DFT results

r²SCAN predicts that ordered In0.25Ga1.75O3 [P-1] has an energy separation ΔE to the next valence band of 0.00 eV.
r2SCAN+rVV10 gives In5AtBr4 [C2/m] an energy separation ΔE to the next valence band of 0.77 eV.
r2SCAN+rVV10 gives BaZrSeS2 [P4/mmm] an energy separation ΔE to the next valence band of 0.01 eV.
r²SCAN predicts that La17Al4Ge9N33 [F-43m] has an energy separation ΔE to the next valence band of 0.04 eV.
r²SCAN predicts that InAlO3 [R-3] has an energy separation ΔE to the next valence band of 0.01 eV.
r2SCAN+rVV10 predicts that CsLuZnSe3 [Cmcm] has an energy separation ΔE to the next valence band of 0.08 eV.
r2SCAN+rVV10 gives RbYPo2 [R-3m] an energy separation ΔE to the next valence band of 0.00 eV.
r2SCAN+rVV10 predicts that ordered Mg0.5Hg0.5Te [P-4m2] has an energy separation ΔE to the next valence band of 0.00 eV.
r2SCAN+rVV10 gives RbK5O3 [C2/m] an energy separation ΔE to the next valence band of 0.00 eV.
r²SCAN predicts that SrCa2WN4 [Pbca] has an energy separation ΔE to the next valence band of 0.00 eV.
r²SCAN gives CaGeSiO5 [C2/c] an energy separation ΔE to the next valence band of 0.16 eV.
r2SCAN+rVV10 predicts that Ca6N2Te3 [I4/mmm] has an energy separation ΔE to the next valence band of 0.00 eV.